Computed values

Ca6TiO8 [Fm-3m] / PBE0 / magnetization M: 0.00 μ_B/atom
Rb₂AgVS₄ [Fddd] / r²SCAN+rVV10 / ΔHf: -1.12 eV/atom
Tl₂S (thallium(I) sulfide) [P-3m1] / r²SCAN+rVV10 / area-normalized exfoliation energy: 18.5 meV/Å^2
φ-Mn₃Al₁₀ (10-13) / r2SCAN meta-GGA / surface energy per unit area: 1.47 J m⁻²
SrYAl₃O₇ [Cmm2] / r2SCAN meta-GGA / bulk modulus B0: 119 GPa
InGe₆Te₈ (0001) [R-3] / learned potential, on a structure that it relaxed and DFT didn't / E_ads of OH (MLIP energy and geometry, no DFT relaxation): -0.19 eV
ordered Ge₀.₅Si₀.₅S₂ [P2₁/c] / r²SCAN+rVV10 / ΔHf: -0.57 eV/atom
Pd3S2 [R32], (10-14) surface / r2SCAN meta-GGA / vacuum work function: 5.37 eV
Au3(BN4O12)(NO2)4(NO3)12 [P-1] / HSE06+D3 / calculated smallest direct gap: 3.41 eV / calculated band gap in the presence of spin-orbit coupling: 3.41 eV / mass per unit volume: 2.86 g/cm³ / energy above the lowest-energy combination of other phases: 40 meV/atom
MgIn₂GeN₄ [I-42m], Cuᵢ defect / r2SCAN meta-GGA (remark: may include the filling of a band) / binding energy (BE) of one additional Cu atom: -3.27 eV
Ni3B [Pnma] / DFT-LDA / magnetization M: 0.00 μ_B/atom
NbCuGe [Pnma] / r2SCAN meta-GGA / magnetization M: 0.00 μ_B/atom
Ba8Sr8ZrTi15O48 [I4mm], (110) surface / r2SCAN meta-GGA / surface energy per unit area: 1.16 J m⁻²
Ti3Ni4Ga2 [R-3m], (11-20) surface, slab: large / r2SCAN meta-GGA / energy of fluorine adsorption with the regularized-restored SCAN (r²SCAN) functional: -2.01 eV
Li₂CN₂ (lithium cyanamide) [I4/mmm] / r²SCAN+rVV10, without spin-orbit coupling, over all directions / conduction-band effective mass: 0.73 m_0
GdPtZn₂ [Cmcm] / r2SCAN meta-GGA / mass per unit volume: 10.85 g/cm³ / energy above the lowest-energy combination of other phases: 29 meV/atom / E_coh per atom: 3.91 eV/atom / D(EF): 0.56 per eV per atom
Co₂₁Ga₂B₆ [Fm-3m] / r2SCAN meta-GGA / bulk modulus B0: 238 GPa
CrNi5 [C2/m] / r²SCAN+rVV10 / average volume per atom: 10.7 A^3/atom
AgCuHgGeTe₄ [I-4] / HSE06 hybrid DFT (remark: without spin-orbit coupling) / calculated bandgap: 0.28 eV
Na2SiAs2 [Ibam] / G0W0@r²SCAN / calculated G0W0 band gap: 1.71 eV
In₂GeSe [I-42d] / HSE06 hybrid DFT / average volume per atom: 29.7 A^3/atom
Gd2WO6 [P212121] / r²SCAN+U / average volume per atom: 13.5 A^3/atom
V₂AlB₆ [P6/mmm] / r2SCAN meta-GGA / mass per unit volume: 4.47 g/cm³ / energy above the lowest-energy combination of other phases: 27 meV/atom / E_coh per atom: 6.07 eV/atom / D(EF): 0.24 per eV per atom
Ca₄OsN₄ [P-1] / r2SCAN meta-GGA / bulk modulus B0: 99 GPa